Calculations on cubic ordered In$_{0.75}$Ga$_{0.25}$P [No. 215] with strained cells' stresses (r²SCAN) yield a P-wave modulus (AMSET input) of 116 GPa.
Calculations on monoclinic As$_2$KNbO$_8$ [No. 14] with G0W0 from r²SCAN (with r²SCAN's spin-orbit coupling added) yield a calculated E$_g$^dir (G0W0+SOC) of 6.49 eV and a calculated offset of the smallest direct gap above the band gap in G0W0 with SOC of 0.00 eV.
With r2SCAN meta-GGA, we obtain for orthorhombic BiCY$_3$ [No. 65] a bulk modulus B$_0$ of 71 GPa.
Calculations on KAlSb4 [Pnma] with perturbation theory (r²SCAN) yield an ε$_∞$ (AMSET input) of 11.2.
With Boltzmann equation in r²SCAN+U, with Ti's mass set to 17, we obtain for trigonal O$_9$Ti$_2$V$_4$ [No. 165] (temperature: 300, grain: 50, mass of: Ti, mass: 17.0) a mean phonon Γ/ω at 300 K (r2SCAN+U BTE, atomic mass of one species altered) of 0.96 %, a relative coherence contribution to the lattice thermal conductivity at 300 K (BTE, r2SCAN+U, mass of one element modified) of 3.33 %, a four-phonon scattering fraction for heat-carrying phonons at 300 K (BTE, r2SCAN+U, one element's mass changed) of 2.4 % and a Λ$_{50}$ at 300 K (phonon BTE, r2SCAN+U, mass of one element changed) of 67.4 nm.
Calculations on tetragonal MoSc(001) surface [No. 129] with r2SCAN meta-GGA yield a surface energy γ of 0.8 J/m2.
Calculations on LiAgO [I4/mmm] with r2SCAN meta-GGA yield a lattice thermal conductivity along the a axis at 300 K from the Boltzmann transport equation with r2SCAN of 5.15 W/m-K, a lattice thermal conductivity along the b axis at 300 K (BTE, r2SCAN) of 5.15 W/m-K, a κ$_L$,c(300 K) from DFT (r2SCAN) + phonon BTE of 7.27 W/m-K, a phonon MFP at 50% of cumulative κ$_L$ at 300 K from the Boltzmann transport equation with r2SCAN of 43.7 nm, an isotopically pure average lattice thermal conductivity at 300 K (r2SCAN, BTE) of 5.90 W/m-K and a Γ$_{4ph}$/Γ$_{total}$ of heat-carrying phonons at 300 K (r2SCAN, BTE) of 14.8 %.
With r2SCAN meta-GGA, we obtain for AuCd-type MoPt a volume per atom of 15 Å3/atom.
With r²SCAN with independent particles and HSE06's gap, at long wavelengths, we obtain for orthorhombic InN$_2$Y [No. 33] a Δn(ω→0) in the IPA of 0.025 and a long-wavelength refractive index (IPA) of 2.40.
Calculations on monoclinic CaGe$_4$O$_9$ [No. 5] with r²SCAN, averaged at 300 K, over all directions yield a ⟨m$_h$*⟩ of 8.65 m_e.
Calculations on rhombohedral Hf$_4$N$_3$ [No. 166] with r2SCAN meta-GGA yield a ρ$_{ph}$(300 K) along the best-conducting direction (r2SCAN) of 27.35 uOhm cm, a r2SCAN electrical resistivity anisotropy ratio (max/min) of 1.45, a ρ$_{ph}$(77 K) from Ziman's formula with r2SCAN of 4.16 uOhm cm, a temperature coefficient of the phonon-limited resistivity at 300 K in r2SCAN of 0.419 % per K, an electron momentum relaxation time at 300 K (Drude model) of 7.87 fs and an unscreened plasma frequency ω$_p$ from the r²SCAN functional of 4.25 eV.
Calculations on LiMgIn [P63/mmc] with G0W0 from r²SCAN yield a G0W0 quasiparticle lifetime of electrons 2 eV above the Fermi level of 7.6 fs, an electron IMFP at 2 eV (G0W0) of 7.4 nm, an electron IMFP at 5 eV (G0W0) of 1.9 nm, a G0W0 hole lifetime at 2 eV of 5.9 fs and an inelastic mean free path (IMFP) of 2 eV holes from G₀W₀ of 5.1 nm.
Calculations on wurtzite-kesterite Ag$_2$S$_4$SiZn(010) surface with r²SCAN+rVV10 yield an E$_{vac}$ − E$_{VBM}$ of 6.1 eV.
With PBE0, we obtain for tetragonal Ba$_2$Cu$_2$LaNbO$_8$ [No. 140] a net magnetic moment μ of 0.0 μB per atom.
With r²SCAN+rVV10, we obtain for SnHgAg₂Te₄(110) [I4̄] a surface energy γ of 0.4 J/m2.
Calculations on orthorhombic GePdSm(210) surface [No. 62] with r2SCAN meta-GGA yield an electron work function of 3.7 eV.